Simulation summary

## beta-Ga2O3, nearest-neighbor Al_{Ga}–Mg_{Ga} pair, charge 0, spin 1/2, on the Ga site with 6 O at a mean 2.00 Å and the Ga site with 6 O at a mean 2.00 Å, about C1 symmetry, nucleus: O with 1 Ga at 1.93 Å, 1 Al at 2.00 Å and 1 Mg at 2.17 Å, with the most spin
PBEsol on HSE06 geometries results
a_iso(¹⁷O): -21.7 MHz
axial component of the ¹⁷O hyperfine tensor, (A∥ − A_iso)/2: -75.1 MHz
electric quadrupole interaction constant eQV_zz/h of O-17: -6.30 MHz
integrated spin magnetization in the atom's Voronoi volume: 0.513 electrons

## monoclinic HfO2 (space group P21/c), C on O's site next to W on Hf's site, charge +1, spin 1/2, on the O site with 4 Hf at a mean 2.20 Å, about C1 symmetry, nucleus: O with 3 Hf at 2.15 to 2.29 Å and 1 W at 2.25 Å, 2.56 Å from the atom with the most spin
PBEsol on HSE06 geometries results
remark: this charge is never the stable one
a_iso(¹⁷O): -15.2 MHz
axial component of the ¹⁷O hyperfine tensor, (A∥ − A_iso)/2: -5.84 MHz
electric quadrupole interaction constant eQV_zz/h of O-17: -2.39 MHz
integrated spin magnetization in the atom's Voronoi volume: 0.038 electrons

## monoclinic ZrO2 (space group P21/c, No. 14), Te_{O} center, charge -1, spin 1/2, on the O site with 3 Zr at a mean 2.09 Å, about C1 symmetry, nucleus: O with 4 Zr at 2.14 to 2.23 Å, 2.14 Å from the atom with the most spin
PBEsol on HSE06 geometries results
a_iso(¹⁷O): 2.04 MHz
axial component of the ¹⁷O hyperfine tensor, (A∥ − A_iso)/2: -2.68 MHz
electric quadrupole interaction constant eQV_zz/h of O-17: -0.89 MHz
integrated spin magnetization in the atom's Voronoi volume: 0.035 electrons

## α-quartz GeO2 (space group P3121, No. 152), nearest-neighbor F_{O}–Y_{Ge} pair, charge +1, spin 1/2, about C1 symmetry, nucleus: O with 1 Ge at 1.71 Å and 1 Y at 2.05 Å, 2.85 Å from the atom with the most spin
DFT-HSE06 results
a_iso(¹⁷O): -9.06 MHz
axial component of the ¹⁷O hyperfine tensor, (A∥ − A_iso)/2: -5.91 MHz
electric quadrupole interaction constant eQV_zz/h of O-17: -5.74 MHz
EFG asymmetry parameter η: 0.15
integrated spin magnetization in the atom's Voronoi volume: 0.033 electrons
integrated s spin density inside the atomic PAW sphere: 0.001 electrons

## alpha-Al2O3, Ta_{i} center, charge 0, spin 1/2, about C1 symmetry, nucleus: O with 4 Al at 1.85 to 2.09 Å, 3.16 Å from the atom with the most spin
r2SCAN on HSE06 geometries results
remark: in a test radical the isotropic part was over 25% off the all-electron value
a_iso(¹⁷O): -25.8 MHz
axial component of the ¹⁷O hyperfine tensor, (A∥ − A_iso)/2: -2.52 MHz

## HfZrO4 (space group Pc, No. 7), nearest-neighbor Al_{Hf}–N_{O} pair, polar orthorhombic phase, Hf and Zr in alternate (001) planes, charge -1, spin 1/2, on the O site with 2 Hf and 1 Zr at a mean 2.11 Å, about C1 symmetry, nucleus: O with 2 Hf at 2.02 to 2.16 Å and 1 Zr at 2.16 Å, 2.69 Å from the atom with the most spin
DD-PBE0 on HSE06 geometries results
remark: this charge is never the stable one
a_iso(¹⁷O): -14.8 MHz
axial component of the ¹⁷O hyperfine tensor, (A∥ − A_iso)/2: -7.45 MHz
electric quadrupole interaction constant eQV_zz/h of O-17: 1.52 MHz
integrated spin magnetization in the atom's Voronoi volume: 0.044 electrons

## MgO (space group Fm-3m), N on O's site next to Na on Mg's site, charge -1, spin 1/2, about C4v symmetry, nucleus: O with 5 Mg at 2.00 to 2.09 Å and 1 Na at 2.22 Å, 3.11 Å from the atom with the most spin, mean of 4 alike
DD-PBE0 on HSE06 geometries results
a_iso(¹⁷O): -2.96 MHz
axial component of the ¹⁷O hyperfine tensor, (A∥ − A_iso)/2: -1.88 MHz
electric quadrupole interaction constant eQV_zz/h of O-17: 1.27 MHz
integrated spin magnetization in the atom's Voronoi volume: 0.009 electrons

## alpha-quartz SiO2 (space group P3221), Hf on Si's site next to N on O's site, charge +1, spin 1, about C1 symmetry, nucleus: O with 1 Si at 1.61 Å and 1 Hf at 1.91 Å, 2.78 Å from the atom with the most spin
DD-PBE0 on HSE06 geometries results
a_iso(¹⁷O): -4.69 MHz
axial component of the ¹⁷O hyperfine tensor, (A∥ − A_iso)/2: -1.59 MHz
electric quadrupole interaction constant eQV_zz/h of O-17: -2.73 MHz
integrated spin magnetization in the atom's Voronoi volume: 0.017 electrons